First-principles data

PET-OMat-S (machine-learned potential) gives Mn2B3 (P63/mmc) a polycrystalline shear modulus in the Voigt-Reuss-Hill approximation of 217.1 GPa, a modulus of elasticity (Hill average) of 520.9 GPa, an elastic stiffness coefficient c11 of 498.1 GPa, an elastic stiffness coefficient c12 of 142.9 GPa, an elastic stiffness coefficient c13 of 164.9 GPa and an elastic stiffness coefficient c33 of 692.9 GPa. PET-MAD-S 1.6 (machine-learned potential) predicts that Tl2MgBr2Cl2 (I4/mmm) has a polycrystalline shear modulus in the Voigt-Reuss-Hill approximation of 9.27 GPa, a modulus of elasticity (Hill average) of 24.77 GPa, an elastic stiffness coefficient c11 of 46.68 GPa, an elastic stiffness coefficient c12 of 17.25 GPa, an elastic stiffness coefficient c13 of 14.28 GPa and an elastic stiffness coefficient c33 of 43.13 GPa.